Simulation summary

inverse spinel MgGa2O4 (space group No. 74), oxygen-site chlorine, Wyckoff 8i, x = 0.24, y = 0.25, z = 0.0, growth conditions giving the defect its lowest formation energy / r2SCAN with HSE06 band edges (remark: further charges may be stable) / ΔH_f (E_F = E_VBM + E_g/2): 0.89 eV
Sr7Zr(BO3)6 (space group No. 148), zirconium-site aluminum, at the allowed chemical potentials that minimize its formation energy / r2SCAN with HSE06 band edges (remark: further charges may be stable) / ΔH_f (E_F = E_VBM + E_g/2): -0.40 eV
CsSbF6 (space group No. 148), antimony-site germanium, at the allowed chemical potentials that minimize its formation energy / r2SCAN with HSE06 band edges (remark: further charges may be stable) / ΔH_f (E_F = E_VBM + E_g/2): 0.29 eV
Mg2InPN4 (space group Pmn21), Mg on In's site, in equilibrium with the phases into which the crystal would decompose / r2SCAN with HSE06 band edges / ΔH_f (E_F = E_VBM + E_g/2): 0.42 eV
TiSnO4 (space group No. 109), titanium-site aluminum, at the allowed chemical potentials that minimize its formation energy / r2SCAN with HSE06 band edges / ΔH_f (E_F = E_VBM + E_g/2): 0.54 eV
La3AlO6 (space group Cmc21), Pr on La's site, site 4a at 0 0.11 0, in the growth that favours it most / r2SCAN with HSE06 band edges / ΔH_f (E_F = E_VBM + E_g/2): 0.00 eV
BaNdGaO4 (space group No. 19), neodymium-site gadolinium, at the allowed chemical potentials that minimize its formation energy / r2SCAN with HSE06 band edges (remark: further charges may be stable) / ΔH_f (E_F = E_VBM + E_g/2): 0.18 eV
NbOF3 (space group No. 63), niobium-site tungsten, at the allowed chemical potentials that minimize its formation energy / r2SCAN+rVV10 with HSE06 band edges (remark: further charges may be stable) / ΔH_f (E_F = E_VBM + E_g/2): -1.96 eV
ordered In0.125Ga0.875N (space group No. 8), gallium-site vanadium, 4b site (0.25, 0.25, 0.5), in equilibrium with the compound's decomposition products / r2SCAN with HSE06 band edges (remark: further charges may be stable) / ΔH_f (E_F = E_VBM + E_g/2): 0.50 eV
Pb3ZrTi2O9 (space group No. 25), zirconium-site aluminum, at the allowed chemical potentials that minimize its formation energy / r2SCAN with HSE06 band edges (remark: further charges may be stable) / ΔH_f (E_F = E_VBM + E_g/2): -0.07 eV
PbTi3O7 (space group No. 11), titanium-site aluminum, crystallographic site 2e at (0.69, 0.25, 0.57), synthesis conditions most favoring the defect / r2SCAN with HSE06 band edges (remark: further charges may be stable) / ΔH_f (E_F = E_VBM + E_g/2): 0.12 eV
BaIn2O4 (space group No. 14), indium-site promethium, crystallographic site 4e at (0.44, 0.25, 0.45), synthesis conditions most favoring the defect / r2SCAN with HSE06 band edges (remark: further charges may be stable) / ΔH_f (E_F = E_VBM + E_g/2): 0.47 eV
SrGeO3 (space group No. 2), oxygen-site chlorine, Wyckoff 2i, x = 0.42, y = 0.1, z = 0.84, growth conditions giving the defect its lowest formation energy / r2SCAN with HSE06 band edges / ΔH_f (E_F = E_VBM + E_g/2): 1.04 eV
AgNiSbS3 (space group P212121), Mn on Ni's site, in the growth that favours it most / r2SCAN with HSE06 band edges (remark: further charges may be stable) / ΔH_f (E_F = E_VBM + E_g/2): 0.61 eV
CuScHfS4 (space group No. 74), copper-site gadolinium, at the allowed chemical potentials that minimize its formation energy / r2SCAN with HSE06 band edges (remark: further charges may be stable) / ΔH_f (E_F = E_VBM + E_g/2): -0.08 eV
alpha-Li3BO3, boron-site germanium, at the allowed chemical potentials that minimize its formation energy / r2SCAN with HSE06 band edges (remark: further charges may be stable) / ΔH_f (E_F = E_VBM + E_g/2): 2.17 eV
Sr3Sc2O6 (space group I4/mmm), interstitial Sc, in the growth that favours it most / r2SCAN with HSE06 band edges (remark: further charges may be stable) / ΔH_f (E_F = E_VBM + E_g/2): -0.90 eV
AuAsO4 (space group No. 15), arsenic-site chromium, chemical potentials set by the host's decomposition products / r2SCAN with HSE06 band edges / ΔH_f (E_F = E_VBM + E_g/2): 0.82 eV
orthorhombic Al2Mo3O12, molybdenum on the aluminum site, at the allowed chemical potentials that minimize its formation energy / r2SCAN with HSE06 band edges / ΔH_f (E_F = E_VBM + E_g/2): 0.55 eV
BiCuPtS3 (space group No. 19), bismuth-site gadolinium, at the allowed chemical potentials that minimize its formation energy / r2SCAN with HSE06 band edges / ΔH_f (E_F = E_VBM + E_g/2): 0.69 eV
BaHfF6 (space group No. 67), hafnium-site aluminum, at the allowed chemical potentials that minimize its formation energy / r2SCAN with HSE06 band edges (remark: further charges may be stable) / ΔH_f (E_F = E_VBM + E_g/2): -0.05 eV
ordered LiTa0.5Nb0.5O3 (space group No. 146), tantalum on the niobium site, at the allowed chemical potentials that minimize its formation energy / r2SCAN with HSE06 band edges (remark: further charges may be stable) / ΔH_f (E_F = E_VBM + E_g/2): -0.04 eV
YScO2Se (space group P21/m), N on O's site, site 2e at 0.97 0.25 0.1, in the growth that favours it most / r2SCAN with HSE06 band edges (remark: further charges may be stable) / ΔH_f (E_F = E_VBM + E_g/2): 0.86 eV
BaB2Se4 (space group Cccm), interstitial B, in the growth that favours it most / r2SCAN+rVV10 with HSE06 band edges (remark: further charges may be stable) / ΔH_f (E_F = E_VBM + E_g/2): 2.29 eV
Sr4Ta2O9 (space group P63/m), W on Ta's site, in the growth that favours it most / r2SCAN with HSE06 band edges / ΔH_f (E_F = E_VBM + E_g/2): -0.28 eV
BaW2TeO9 (space group No. 4), tellurium on the tungsten site, 2a position (0.28, 0.52, 0.26), optimal growth conditions for forming this defect / r2SCAN with HSE06 band edges / ΔH_f (E_F = E_VBM + E_g/2): 0.78 eV
ilmenite TiSnO3, titanium-site chromium, at the allowed chemical potentials that minimize its formation energy / r2SCAN+rVV10 with HSE06 band edges (remark: further charges may be stable) / ΔH_f (E_F = E_VBM + E_g/2): 0.03 eV
Mg2GaSbN4 (space group No. 31), gallium on the magnesium site, chemical potentials set by the host's decomposition products / r2SCAN with HSE06 band edges (remark: further charges may be stable) / ΔH_f (E_F = E_VBM + E_g/2): -0.06 eV
Sr6Sc2Al4O15 (space group No. 5), scandium on the aluminum site, growth environment most conducive to this defect, lattice site 4c (0.19, 0.04, 0.76) / r2SCAN with HSE06 band edges (remark: further charges may be stable) / ΔH_f (E_F = E_VBM + E_g/2): 0.91 eV
2H-MoS2 (space group P63/mmc), Ti on Mo's site, in the growth that favours it most / r2SCAN+rVV10 with HSE06 band edges / ΔH_f (E_F = E_VBM + E_g/2): 0.66 eV
LaAlO3 (space group No. 63), lanthanum-site samarium, crystallographic site 8e at (0.33, 0, 0), synthesis conditions most favoring the defect / r2SCAN with HSE06 band edges / ΔH_f (E_F = E_VBM + E_g/2): 0.47 eV
CaTiSiO5 (space group No. 15), titanium-site niobium, at the allowed chemical potentials that minimize its formation energy / r2SCAN with HSE06 band edges (remark: further charges may be stable) / ΔH_f (E_F = E_VBM + E_g/2): -1.56 eV